DFT results

Q: What does DFT-PBEsol give for Mg₂Zn₅Se₂Te₅ (R3m)?
A: The volume per atom is 28 Å³ per atom.

Q: What does DFT (LDA) give for Hf₅Hg₄Al (P4/mmm)?
A: The volume per atom is 19 Å³ per atom.